At the PET-OMat-S (machine-learned potential) level, tetragonal Y<sub>2</sub>Mn<sub>3</sub>CoSi<sub>4</sub> (P-4m2, No. 115) shows a formation energy per atom of -0.69 eV atom⁻¹.
According to vdW-DF2, monoclinic Cd4SSeTe2 (C2/m) has a formation energy per atom of -0.44 eV atom⁻¹.
At the LDA level, monoclinic C<sub>5</sub>H<sub>13</sub>Cl<sub>3</sub>N<sub>2</sub>Cd (P2<sub>1</sub>, No. 4) (remark: doubtful: it includes the strain energy of another functional's geometry) shows a formation energy per atom of -0.48 eV atom⁻¹.
According to GGA-PBEsol, rhombohedral Pb<sub>3</sub>ZnSe<sub>2</sub>Te<sub>2</sub> (R-3m, No. 166) has a formation energy per atom of -0.36 eV atom⁻¹.